HISS gives Y2Ir3Ga(10-10) surface [P63/mmc, No. 194] (4.7 Å thick) a density of states within about 0.2 eV of the Fermi level of 0.556 states/eV per atom. GGA-PBEsol predicts that a (100) surface slab of MgMnGe (around 8 angstroms thick, outermost magnesium swapped out for indium) has a density of states within about 0.2 eV of the Fermi level of 0.628 states/eV per atom, a spin polarisation near the Fermi level of -1.40 % and a largest spin moment on one atom of 2.800 μB. r²SCAN predicts that Pd8AgZn2(010) surface [Immm, No. 71] (10.3 Å thick) has a density of states within about 0.2 eV of the Fermi level of 0.975 states/eV per atom. r2SCAN+SOC gives V3Mo4(100) surface [I4/mmm, No. 139] (7.6 Å thick) a density of states within about 0.2 eV of the Fermi level of 0.904 states/eV per atom. HSE predicts that Hf2Ni4ZnAl(10-10) surface [P-3m1, No. 164] (3.5 Å thick) (remark: doubtful) has a density of states within about 0.2 eV of the Fermi level of 0.639 states/eV per atom. GGA-PBEsol gives ZrRh2(100) surface [Pnma, No. 62] (8.3 Å thick) a density of states within about 0.2 eV of the Fermi level of 0.820 states/eV per atom. r²SCAN predicts that Tb2Ni2Sn(100) surface [P4/mbm, No. 127] (3.6 Å thick) has a density of states within about 0.2 eV of the Fermi level of 1.330 states/eV per atom, a spin polarisation near the Fermi level of -35.16 % and a largest spin moment on one atom of 5.947 μB. r²SCAN gives CaScTiPt2(100) surface [I-4m2, No. 119] (6.6 Å thick) a density of states within about 0.2 eV of the Fermi level of 1.009 states/eV per atom.